According to r²SCAN, BaSrAl (Cmcm) has a worst-axis resistivity scaling figure of merit ρ_0 × λ of 77.2 ×10⁻¹⁶ Ω m² and a spin polarization P of the electric current of -36 %. According to r²SCAN, LaNiPdZn (R3m) has a worst-axis resistivity scaling figure of merit ρ_0 × λ of 23.7 ×10⁻¹⁶ Ω m². At the r²SCAN level, Sr2Au2Ga (C2/m) shows a worst-axis resistivity scaling figure of merit ρ_0 × λ of 38.0 ×10⁻¹⁶ Ω m². According to r²SCAN, TiIrPdGa (I-4m2) has a worst-axis resistivity scaling figure of merit ρ_0 × λ of 84.9 ×10⁻¹⁶ Ω m².